Within r²SCAN, HfSiAs [I4/mmm, no. 139] is found to have an E_f of -0.69 eV atom⁻¹.
MgZnO2 [P3m1] was studied in r²SCAN, where its E_f equals -2.25 eV atom⁻¹.
Within r²SCAN, MnBi₂ [I4/mcm, no. 140] is found to have an E_f of 0.09 eV atom⁻¹.
Rb₂Mo₂O₇ [C2/c, no. 15] was studied in r²SCAN, where its E_f equals -2.23 eV atom⁻¹.
Within r²SCAN, PbHfO₃ [Ima2, no. 46] is found to have an E_f of -2.76 eV atom⁻¹.
PrBiO₃ [P3m1, no. 156] was studied in r²SCAN, where its E_f equals -2.41 eV atom⁻¹.
Pb₂SeCl₂ [P-3m1, no. 164] was studied in r2SCAN+rVV10, where its E_f equals -1.08 eV atom⁻¹.
LiRaPt₂Al₂ [Cmmm, no. 65] was studied in r2SCAN+rVV10, where its E_f equals -0.65 eV atom⁻¹.